At the r2SCAN+rVV10 level, cubic Ag2MnSn [Fm-3m, cubic] shows a density of states within about 0.2 eV of the Fermi level of 0.243 states/eV per atom, a mean Fermi velocity of 9.010 10⁵ m/s, a spin polarisation near the Fermi level of -23.80 % and a largest spin moment on one atom of 4.238 μB.

According to DFT-PBE, rhombohedral zinc germanium arsenide (ZnGeAs2) [R3m, rhombohedral] (under +1.8% shear between [1-100] and [0001]) (remark: doubtful: the k-mesh, or the interpolation on it, may be too coarse) has a density of states within about 0.2 eV of the Fermi level of 0.157 states/eV per atom and a mean Fermi velocity of 4.632 10⁵ m/s.

According to DFT-PBEsol, cubic AuIn [Pm-3m, cubic] has a density of states within about 0.2 eV of the Fermi level of 0.437 states/eV per atom and a mean Fermi velocity of 10.69 10⁵ m/s.

At the DFT-PBEsol level, orthorhombic Hf2NbSc [Pmm2, orthorhombic] (biaxially strained by -3% in the (001) plane) shows a density of states within about 0.2 eV of the Fermi level of 1.058 states/eV per atom, a mean Fermi velocity of 2.663 10⁵ m/s, an energy relative to the unstrained cell of 22.89 meV/atom and a mean in-plane stress, positive in tension of -5.943 GPa.

At the DFT-PBEsol level, orthorhombic AlNbO2Se2 [Cmmm, orthorhombic] shows a density of states within about 0.2 eV of the Fermi level of 0.395 states/eV per atom.

At the DFT-PBE level, tetragonal O6RuSr2Ta [P4/mmm, tetragonal] shows a density of states within about 0.2 eV of the Fermi level of 0.295 states/eV per atom and a largest spin moment on one atom of 0.664 μB.

According to DFT-PBE, tetragonal Se4TiZr [I-4m2, tetragonal] (uniaxially strained by +3% along [100]) (remark: doubtful) has a density of states within about 0.2 eV of the Fermi level of 0.213 states/eV per atom.

At the SCAN level, monoclinic GePd2Pt2Si3 [Pm, monoclinic] (uniaxially strained by -1.2% along [100]) shows a density of states within about 0.2 eV of the Fermi level of 0.256 states/eV per atom.

According to r2SCAN+rVV10, Pb4C3Ge [P3m1] has a density of states within about 0.2 eV of the Fermi level of 0.292 states/eV per atom.

At the DFT-PBEsol level, a sheet of CoCrS2Br2 shows a density of states within about 0.2 eV of the Fermi level of 0.224 states/eV per atom, a spin polarisation near the Fermi level of 29.46 % and a largest spin moment on one atom of 2.748 μB.

At the revTPSS level, trigonal C5Si3W2 [P3m1, trigonal] shows a density of states within about 0.2 eV of the Fermi level of 0.346 states/eV per atom.

According to DFT-PBEsol, tetragonal MoReS6 [P4/m, tetragonal] (P = 8 GPa) has a density of states within about 0.2 eV of the Fermi level of 0.340 states/eV per atom.

According to optB88-vdW, trigonal FeMnNi [P3m1, trigonal] has a density of states within about 0.2 eV of the Fermi level of 1.361 states/eV per atom and a mean Fermi velocity of 2.671 10⁵ m/s.

According to WC, rhombohedral AsIn5Sb4 [R3m, rhombohedral] (using the Ga5AsSb4 cell parameters) (remark: doubtful) has a density of states within about 0.2 eV of the Fermi level of 0.021 states/eV per atom.

According to DFT (LDA), orthorhombic B2FeNi [Pmc2_1, orthorhombic] (uniaxially strained by -1.6% along [010]) (remark: doubtful) has a density of states within about 0.2 eV of the Fermi level of 0.234 states/eV per atom.

According to TPSS, hexagonal PbSb [P-6m2, hexagonal] (using the PbBi cell parameters) has a density of states within about 0.2 eV of the Fermi level of 0.601 states/eV per atom and a mean Fermi velocity of 10.37 10⁵ m/s.

According to DFT-PBE, cubic iridium monosilicide (IrSi) [Pm-3m, cubic] has a density of states within about 0.2 eV of the Fermi level of 1.138 states/eV per atom and a mean Fermi velocity of 3.420 10⁵ m/s.

According to PBE+D3(BJ), hexagonal indium phosphide (InP) [P6_3/mmc, hexagonal] has a density of states within about 0.2 eV of the Fermi level of 0.365 states/eV per atom, a mean Fermi velocity of 6.577 10⁵ m/s, a shear modulus (Hill average) of 29.67 GPa, a Young's modulus (Hill average) of 79.23 GPa and an energy relative to the wurtzite structure of 229.3 meV/atom. As measured, InP (F-43m) has a shear modulus of 33 GPa and a Young's modulus of 89 GPa.

According to DFT-PBE, Cd3B2Pb3C2 [P-6m2] (at 4 GPa) has a density of states within about 0.2 eV of the Fermi level of 0.380 states/eV per atom.

According to WC, orthorhombic IrNiRu2 [Pmm2, orthorhombic] (uniaxial ε_[100] = +1.5%, ε_⊥ = 0) has a density of states within about 0.2 eV of the Fermi level of 1.182 states/eV per atom and a mean Fermi velocity of 3.111 10⁵ m/s.

At the DFT (LDA) level, B2 NiAl [Pm-3m] (at 2 GPa) shows a density of states within about 0.2 eV of the Fermi level of 0.390 states/eV per atom and a mean Fermi velocity of 7.639 10⁵ m/s.

According to PW91, tetragonal Ge2PbSn [P-4m2, tetragonal] (remark: doubtful) has a density of states within about 0.2 eV of the Fermi level of 0.131 states/eV per atom.

At the DFT-PBEsol level, orthorhombic CHf4N3 [Cmmm, orthorhombic] (uniaxially strained by +3% along [100]) shows a density of states within about 0.2 eV of the Fermi level of 0.251 states/eV per atom, an energy relative to the unstrained cell of 13.52 meV/atom and a uniaxial stress, positive in tension of 12.21 GPa.

At the DFT-PBE level, tetragonal Al2IrRh [P4/mmm, tetragonal] shows a density of states within about 0.2 eV of the Fermi level of 0.311 states/eV per atom, a mean Fermi velocity of 4.412 10⁵ m/s, a Drude plasma energy (mean over directions) of 4.553 eV, a Drude plasma energy (in the basal plane) of 4.564 eV, a Drude plasma energy (along c) of 4.531 eV and a resistivity times mean free path, ρλ (mean over directions) of 17.70 10⁻¹⁶ Ω m².

At the DFT-PBE level, α-zirconium [P6_3/mmc, hexagonal] shows a density of states within about 0.2 eV of the Fermi level of 1.014 states/eV per atom.

According to DFT-PBEsol, FePtCo6 [P4/mmm] has a density of states within about 0.2 eV of the Fermi level of 1.184 states/eV per atom, a spin polarisation near the Fermi level of -60.08 % and a largest spin moment on one atom of 2.540 μB.

At the DFT-PBEsol level, cubic Bi3Sr [Pm-3m, cubic] (using the CaBi3 cell parameters) (remark: doubtful) shows a density of states within about 0.2 eV of the Fermi level of 0.466 states/eV per atom and a mean Fermi velocity of 9.492 10⁵ m/s.

According to DFT-r2SCAN, orthorhombic HfNbO4 [Cmmm, orthorhombic] (using the NbTiO4 cell parameters) has a density of states within about 0.2 eV of the Fermi level of 0.344 states/eV per atom.

According to DFT-r2SCAN, tetragonal Co3Rh3TaW [P-4m2, tetragonal] has a density of states within about 0.2 eV of the Fermi level of 0.387 states/eV per atom, a spin polarisation near the Fermi level of -73.69 % and a largest spin moment on one atom of 1.259 μB.

At the BLYP level, monoclinic MoSi6W2 [C2/m, monoclinic] (uniaxially strained by +2.4% along [001]) (remark: doubtful) shows a density of states within about 0.2 eV of the Fermi level of 0.090 states/eV per atom.

According to r2SCAN+rVV10, tetragonal IrScSi3 [I4mm, tetragonal] (uniaxially strained by +3% along [110]) has a density of states within about 0.2 eV of the Fermi level of 0.286 states/eV per atom.

According to DFT (LDA), NiCu6Al [R-3m] has a density of states within about 0.2 eV of the Fermi level of 0.400 states/eV per atom.